Simulation summary

Crystal, Space group, Method, Result
orthorhombic La4AuGeN, Cmcm, r2SCAN, resistivity–mean free path product along the worst axis 310 ×10⁻¹⁶ Ω m²
HfMnCo2Ir2Al2, P-4m2, r2SCAN, formation energy per atom -0.74 eV/atom